formula; symmetry; theory; lattice constant a [Å]; lattice constant c [Å]; density [g/cm³]; mean distance to the nearest neighbour [Å]
KNaLiAs; R3m, rhombohedral; GGA-PBEsol; 4.691; 17.39; 2.163; 2.901